tetragonal Al2SbAs (#115), point defect Sr(Al), ordered phase of the alloy / r²SCAN+rVV10 / strontium Bader net charge at a total defect charge of +1 1.42 e / strontium Bader net charge at a total defect charge of 0 1.41 e / strontium Bader net charge at a total defect charge of -1 1.39 e